An O atom (neighbours Zn at 1.83 Å (which has 3 O), Ga at 1.88 Å (4 O), In at 2.08 Å (4 O); 3.21 Å from the defect) at an O vacancy (charge +2; the missing O was bonded to 2 In and 1 Zn; nearest metals Zn at 2.4 Å, Zn at 2.8 Å, In at 2.9 Å, Ga at 3.9 Å and Zn at 4.0 Å) in amorphous InGaZnO4 with a low mass density of 4.75 g cm⁻³ was studied in LAK with a full core hole on r2SCAN geometries (remark: such values missed their lab check; a learned potential made the glass; includes a lasting rearrangement of the glass), where its O K-edge absorption onset shift relative to the same atom without the defect equals -0.13 eV and its O K-edge absorption centroid shift relative to the same atom without the defect equals 0.08 eV.